Simulation summary

DFT (r2SCAN) gives TaFe4Zn (space group F-43m) (remark: metallic, and in good metals electrons carry most of the heat) a B/G ratio of 1.84, a longitudinal speed of sound of 5.48 km s⁻¹, a transverse acoustic velocity of 3.07 km s⁻¹, an average sound speed v_avg of 3.42 km s⁻¹, a Debye temperature θD of 436 K and a κ_min of 1.2 W/(m·K).

DFT (r2SCAN) predicts that La5Ru (space group C2/m) (remark: metallic, and in good metals electrons carry most of the heat) has a B/G ratio of 1.66, a longitudinal speed of sound of 2.56 km s⁻¹, a transverse acoustic velocity of 1.48 km s⁻¹, an average sound speed v_avg of 1.64 km s⁻¹, a Debye temperature θD of 152 K and a κ_min of 0.30 W/(m·K).